Calculations on randomly distributed substitutional Ta on Hf sites in HfN (Fm-3m, #225) (concentration 6% on the hafnium sublattice, 2.9 per 100 sites overall) with r2SCAN on PBEsol geometries yield a rough proportion of the projected density of states (PDOS) at the Fermi energy due to hafnium of 74 %, a rough proportion of the projected density of states (PDOS) at the Fermi energy due to nitrogen of 17 % and a rough proportion of the projected density of states (PDOS) at the Fermi energy due to tantalum of 9 %.
With r2SCAN on PBEsol geometries, we obtain for randomly distributed substitutional Pd on Al sites in Pd2Al3 (P-3m1, #164) (concentration 10% on the aluminum sublattice, 6.0 per 100 sites overall) a rough proportion of the projected density of states (PDOS) at the Fermi energy due to aluminum of 18 % and a rough proportion of the projected density of states (PDOS) at the Fermi energy due to palladium of 82 %.
With r2SCAN on PBEsol geometries, we obtain for randomly placed Al atoms on Au sites in AuAl (P21/m) (6.0 per 100 lattice sites, or 12% of the Au sites) (remark: the perfect host distorts too; a cell changed shape, which a film might not allow) a rough proportion of the projected density of states (PDOS) at the Fermi energy due to aluminum of 31 % and a rough proportion of the projected density of states (PDOS) at the Fermi energy due to gold of 69 %.
With r2SCAN on PBEsol geometries, we obtain for randomly placed interstitial C atoms in W (Im-3m) (3.0 per 100 lattice sites) a rough proportion of the projected density of states (PDOS) at the Fermi energy due to tungsten of 99 % and a rough proportion of the projected density of states (PDOS) at the Fermi energy due to carbon of 1 %.
With r2SCAN on PBEsol geometries, we obtain for Al lattice sites left vacant at random in CuAl2 (I4/mcm, #140) (concentration 18% on the aluminum sublattice, 11.9 per 100 sites overall) (remark: the lattice partly rebuilt itself on relaxing; a cell changed shape, which a film might not allow) a rough proportion of the projected density of states (PDOS) at the Fermi energy due to copper of 61 % and a rough proportion of the projected density of states (PDOS) at the Fermi energy due to aluminum of 39 %.
Calculations on site-exchange disorder in TiSi2 (Cmcm, #63) (S_LRO = 0.50, versus 1 for the ordered crystal and 0 for random site occupancy) with r2SCAN on PBEsol geometries (remark: the lattice partly rebuilt itself on relaxing; a cell changed shape, which a film might not allow) yield a rough proportion of the projected density of states (PDOS) at the Fermi energy due to titanium of 80 % and a rough proportion of the projected density of states (PDOS) at the Fermi energy due to silicon of 20 %.
With r2SCAN on PBEsol geometries, we obtain for randomly distributed substitutional Cl on N sites in TaN (P-6m2, #187) (concentration 12% on the nitrogen sublattice, 5.9 per 100 sites overall) a rough proportion of the projected density of states (PDOS) at the Fermi energy due to tantalum of 93 %, a rough proportion of the projected density of states (PDOS) at the Fermi energy due to nitrogen of 6 % and a rough proportion of the projected density of states (PDOS) at the Fermi energy due to chlorine of 1 %.
With r2SCAN on PBEsol geometries, we obtain for randomly distributed substitutional Rh on Si sites in RhSi (P213, #198) (concentration 12% on the silicon sublattice, 6.2 per 100 sites overall) a rough proportion of the projected density of states (PDOS) at the Fermi energy due to silicon of 8 % and a rough proportion of the projected density of states (PDOS) at the Fermi energy due to rhodium of 92 %.